[DFT (r2SCAN)] TiTa in Cmmm, using the HfTa cell parameters: N(E) within ~0.2 eV of EF = 1.869 states/eV per atom, average vF = 3.292 10⁵ m/s